Formula; Symmetry; Functional; Result
Y2InGa3; Fmmm; DFT (r2SCAN); "CIELAB lightness L* 75; a* value -1; b* 3; C*ab 3"
Ga2Mg2Ca5; No. 64; DFT (r2SCAN); formation energy -0.20 eV per atom
NiIrF6; R-3; r2SCAN+U; "Curie temperature 41 K; mean-field transition temperature TMF 53 K; Weiss temperature 48 K; magnon bandwidth W 35 meV; spin stiffness D 52 meV Å²; exchange stiffness coefficient 0.64 pJ/m"
Y4N3; No. 139; DFT (r2SCAN); resistivity–mean free path product along the worst axis 27.0 ×10⁻¹⁶ Ω m²